[PET-MAD, on a structure that it relaxed and DFT didn't] ZrOs (space group Pm-3m), (110) surface: nitrogen adatom adsorption energy Ead predicted by an ML potential on its own relaxed structure = -1.85 eV
[learned potential, on a structure that it relaxed and DFT didn't] ordered W0.75Mo0.25C (10-10) surface (space group P-6m2, hexagonal): nitrogen adatom adsorption energy Ead predicted by an ML potential on its own relaxed structure = -1.30 eV
[learned potential, on a structure that it relaxed and DFT didn't] B2Co2Dy (001) surface (space group I4/mmm, tetragonal): nitrogen adatom adsorption energy Ead predicted by an ML potential on its own relaxed structure = -1.49 eV
[learned potential, on a structure that it relaxed and DFT didn't] DyCoRu2B2 (space group Cmmm), (110) surface: nitrogen adatom adsorption energy Ead predicted by an ML potential on its own relaxed structure = -1.18 eV
[learned potential, on a structure that it relaxed and DFT didn't] Ir3Pt (0001) surface (space group R-3m, rhombohedral): nitrogen adatom adsorption energy Ead predicted by an ML potential on its own relaxed structure = 0.22 eV, oxygen adatom adsorption energy Ead predicted by an ML potential on its own relaxed structure = 0.97 eV, difference in adsorption energies Ead(N) − Ead(O) predicted by an ML potential on its own relaxed structures = -0.75 eV
[learned potential, on a structure that it relaxed and DFT didn't] WOs2 (space group P21/m), (010) surface: nitrogen adatom adsorption energy Ead predicted by an ML potential on its own relaxed structure = -1.33 eV, oxygen adatom adsorption energy Ead predicted by an ML potential on its own relaxed structure = -1.33 eV, difference in adsorption energies Ead(N) − Ead(O) predicted by an ML potential on its own relaxed structures = 0.00 eV
[learned potential, on a structure that it relaxed and DFT didn't] AlIr2Y2 (001) surface (space group Immm, orthorhombic): nitrogen adatom adsorption energy Ead predicted by an ML potential on its own relaxed structure = -0.69 eV
[PET-MAD, on a structure that it relaxed and DFT didn't] antifluorite diiridium phosphide (111) surface: nitrogen adatom adsorption energy Ead predicted by an ML potential on its own relaxed structure = 0.87 eV, oxygen adatom adsorption energy Ead predicted by an ML potential on its own relaxed structure = 0.92 eV, difference in adsorption energies Ead(N) − Ead(O) predicted by an ML potential on its own relaxed structures = -0.05 eV
[learned potential, on a structure that it relaxed and DFT didn't] OsScSi (11-21) surface (space group P-62m, hexagonal): nitrogen adatom adsorption energy Ead predicted by an ML potential on its own relaxed structure = -1.26 eV
[learned potential, on a structure that it relaxed and DFT didn't] HoPt (101) surface (space group Pnma, orthorhombic): nitrogen adatom adsorption energy Ead predicted by an ML potential on its own relaxed structure = -1.10 eV
[PET-MAD, on a structure that it relaxed and DFT didn't] BeSiZr (10-12) surface (space group P63/mmc, hexagonal): nitrogen adatom adsorption energy Ead predicted by an ML potential on its own relaxed structure = -2.34 eV
[learned potential, on a structure that it relaxed and DFT didn't] GeNV3 (130) surface (space group Cmcm, orthorhombic): nitrogen adatom adsorption energy Ead predicted by an ML potential on its own relaxed structure = -0.83 eV
[PET-MAD, on a structure that it relaxed and DFT didn't] Ir4PtRh6 (51-1) surface (space group C2/m, monoclinic): nitrogen adatom adsorption energy Ead predicted by an ML potential on its own relaxed structure = -0.56 eV, oxygen adatom adsorption energy Ead predicted by an ML potential on its own relaxed structure = 0.31 eV, difference in adsorption energies Ead(N) − Ead(O) predicted by an ML potential on its own relaxed structures = -0.87 eV
[learned potential, on a structure that it relaxed and DFT didn't] Rh6AgGe3Sb (space group P-6m2), (10-11) surface: nitrogen adatom adsorption energy Ead predicted by an ML potential on its own relaxed structure = -0.37 eV, oxygen adatom adsorption energy Ead predicted by an ML potential on its own relaxed structure = 0.48 eV, difference in adsorption energies Ead(N) − Ead(O) predicted by an ML potential on its own relaxed structures = -0.85 eV
[learned potential, on a structure that it relaxed and DFT didn't] BiLaLi (10-10) surface (space group P63/mmc, hexagonal): nitrogen adatom adsorption energy Ead predicted by an ML potential on its own relaxed structure = -2.72 eV
[learned potential, on a structure that it relaxed and DFT didn't] DyCo2NiB2 (space group Cmmm), (010) surface: nitrogen adatom adsorption energy Ead predicted by an ML potential on its own relaxed structure = -1.25 eV
[learned potential, on a structure that it relaxed and DFT didn't] Mo2BC (space group Cmcm), (010) surface: nitrogen adatom adsorption energy Ead predicted by an ML potential on its own relaxed structure = 0.18 eV
[learned potential, on a structure that it relaxed and DFT didn't] NPV3 (130) surface (space group Cmcm, orthorhombic): nitrogen adatom adsorption energy Ead predicted by an ML potential on its own relaxed structure = -0.64 eV
[PET-MAD, on a structure that it relaxed and DFT didn't] Dy2Ni2Sn (112) surface (space group Immm, orthorhombic): nitrogen adatom adsorption energy Ead predicted by an ML potential on its own relaxed structure = -1.11 eV
[PET-MAD, on a structure that it relaxed and DFT didn't] Cu2Gd (110) surface (space group Imma, orthorhombic): nitrogen adatom adsorption energy Ead predicted by an ML potential on its own relaxed structure = -1.32 eV
[PET-MAD, on a structure that it relaxed and DFT didn't] ErRu2Zr (001) surface (space group P4/mmm, tetragonal): nitrogen adatom adsorption energy Ead predicted by an ML potential on its own relaxed structure = -0.70 eV